[r2SCAN ΔSCF on r2SCAN+rVV10 geometries] hydroxylated m-ZrO2(-111) at a bridging OH coverage of 4.5 nm⁻², Cl atom (in Cl2HSi; bonded to Si, and to Zr of the surface) of reacted SiHCl3 (split into Cl2HSi (on O and Zr) and Cl (on Zr)), coverage 0.75 per nm² (remark: not checked against measurements; other products may be lower): ΔBE(Cl 2p3/2) vs. Cl bonded to Si in SiHCl3(g) = -2.79 eV, initial-state contribution to the Cl 2p3/2 core-level shift relative to Cl bonded to Si in gas-phase SiHCl3 = -1.18 eV, screening term in ΔEB(Cl 2p3/2) relative to Si-bound Cl in SiHCl3(g) = -1.61 eV
[PBEsol ΔSCF on r2SCAN+rVV10 geometries] bare Ir(111), Cl atom (bonded to 3 Ir of the surface) of reacted MoOCl4 (split into Cl3MoO (on Ir) and Cl (on Ir)), coverage 0.98 per nm² (remark: not checked against measurements; other products may be lower): Cl 2p3/2 CLS vs. Mo-bonded Cl in gas-phase MoOCl4 (WF of the adsorbate-free surface added) = -1.31 eV
[RPBE ΔSCF on r2SCAN+rVV10 geometries] bare, unpassivated (110) RuAl, Cl atom (bonded to Al and 2 Ru of the surface) of reacted HfCl4 (split into Cl3Hf (on Al and Ru) and Cl (on Al and Ru)), coverage 1.00 per nm² (remark: not checked against measurements; other products may be lower): Cl 2p3/2 CLS vs. Hf-bonded Cl in gas-phase HfCl4 (WF of the adsorbate-free surface added) = -2.56 eV
[RPBE ΔSCF on r2SCAN+rVV10 geometries] O-terminated TiN(111) (1 ML of O on the sites of the next N layer, with H on one third of the O atoms), Cl atom (bonded to Al; accepting an H bond from O; one of 3 alike) of intact adsorbed AlCl3, coverage 1.08 per nm² (remark: not checked against measurements; an idealized termination): Cl 2p3/2 CLS vs. Al-bonded Cl in gas-phase AlCl3 (WF of the adsorbate-free surface added) = -3.39 eV
[r2SCAN ΔSCF on r2SCAN+rVV10 geometries] α-Al2O3 (0001) (hydroxylated, bridging OH: 15.3 nm⁻²), Cl atom (bonded to Si; accepting 2 H bonds from O; one of 2 alike) of intact adsorbed SiH2Cl2, coverage 0.73 per nm² (remark: not checked against measurements; a bond of the surface opens): ΔBE(Cl 2p3/2) vs. Cl bonded to Si in SiH2Cl2(g) = -3.63 eV, initial-state contribution to the Cl 2p3/2 core-level shift relative to Cl bonded to Si in gas-phase SiH2Cl2 = -2.28 eV, screening term in ΔEB(Cl 2p3/2) relative to Si-bound Cl in SiH2Cl2(g) = -1.35 eV
[PBEsol ΔSCF on r2SCAN+rVV10 geometries] amorphous InGaZnO4 bearing 6.9 OH groups per square nanometer, Cl atom (bonded to Hf; accepting an H bond from O; Cl-Hf 2.54 Å; one of 3 alike) of intact adsorbed HfCl4, coverage 0.86 per nm² (remark: not checked against measurements; one small patch, and a learned potential made the glass; the surface is metastable, as it has a lower form; a bond of the surface opens): ΔBE(Cl 2p3/2) vs. Cl bonded to Hf in HfCl4(g) = -3.40 eV
[r2SCAN ΔSCF on r2SCAN+rVV10 geometries] β-Si3N4(0001) with 6.0 NH2 and 6.0 NH per nm², Cl atom (bonded to Hf; accepting an H bond from N; one of 3 alike) of intact adsorbed HfCl4, coverage 0.67 per nm² (remark: not checked against measurements): ΔBE(Cl 2p3/2) vs. Cl bonded to Hf in HfCl4(g) = -2.62 eV, initial-state contribution to the Cl 2p3/2 core-level shift relative to Cl bonded to Hf in gas-phase HfCl4 = -1.59 eV, screening term in ΔEB(Cl 2p3/2) relative to Hf-bound Cl in HfCl4(g) = -1.03 eV
[r2SCAN ΔSCF on r2SCAN+rVV10 geometries] adsorbate-free Al(111), Cl atom (bonded to Hf; one of 2 alike) of intact adsorbed HfCl4, coverage 0.91 per nm² (remark: not checked against measurements): Cl 2p3/2 CLS vs. Hf-bonded Cl in gas-phase HfCl4 (WF of the adsorbate-free surface added) = -3.49 eV, Cl 2p3/2 BE shift, initial-state part (adsorbate-free surface WF added, reference: Cl bonded to Hf in gas-phase HfCl4) = -1.33 eV, final-state component ΔE_final of the Cl 2p3/2 shift from Cl bonded to Hf in HfCl4 gas, after addition of the work function of the surface without adsorbate = -2.16 eV
[PBEsol ΔSCF on r2SCAN+rVV10 geometries] (2×2)-O_hcp/Ru(0001) at θ_O = 0.25, Cl atom (bonded to 3 Ru of the surface) of reacted ClF3 (split into Cl (on Ru) and 3 × F (on Ru)), coverage 0.99 per nm² (remark: not checked against measurements; other products may be lower): XPS chemical shift of Cl 2p3/2 vs. Cl bonded to 3 F in ClF3(g) (adsorbate-free surface work function added) = -8.58 eV
[HSE06 ΔSCF on r2SCAN+rVV10 geometries] bare Ge(100) slab with p(2×2) dimer buckling, Cl atom (in ClMoO2; bonded to Mo) of the adsorbed product of the step MoO2Cl2 → MoO2Cl* + Cl*, coverage 0.78 per nm² (remark: not checked against measurements; the product may have lower forms; less sure, as electrons probably drifted into a level that the hole pulls down): ΔBE(Cl 2p3/2) vs. Cl bonded to Mo in MoO2Cl2(g) = -3.12 eV
[HSE06 ΔSCF on r2SCAN+rVV10 geometries] OH-terminated α-cristobalite SiO2(101) bearing 4.9 single Si–OH groups per square nanometer, Cl atom (in CH3AlCl; bonded to Al; accepting an H bond from O) of the adsorbed product of the step O-H* + AlMe2Cl → O-AlMeCl* + CH4, coverage 0.61 per nm² (remark: not checked against measurements; the product may have lower forms): core-level Cl 2p3/2 binding-energy shift (relative to Cl bonded to Al in gaseous AlMe2Cl) = -0.48 eV
[r2SCAN ΔSCF on r2SCAN+rVV10 geometries] clean (-111) face of HfO2 in the monoclinic phase, Cl atom (bonded to Si, and to Hf of the surface; one of 2 alike) of intact adsorbed SiCl4, coverage 0.76 per nm² (remark: not checked against measurements; at best metastable, as a reacted form is lower): ΔBE(Cl 2p3/2) vs. Cl bonded to Si in SiCl4(g) = -2.27 eV, initial-state contribution to the Cl 2p3/2 core-level shift relative to Cl bonded to Si in gas-phase SiCl4 = -0.66 eV, screening term in ΔEB(Cl 2p3/2) relative to Si-bound Cl in SiCl4(g) = -1.61 eV